Compound, Space group, Functional, Result
rhombohedral Au4N3Ti4, R-3m, r2SCAN meta-GGA, net magnetization 0.00 μB per atom
trigonal NaPt2Se3, P-3m1, r2SCAN meta-GGA, ΔEf -0.68 eV per atom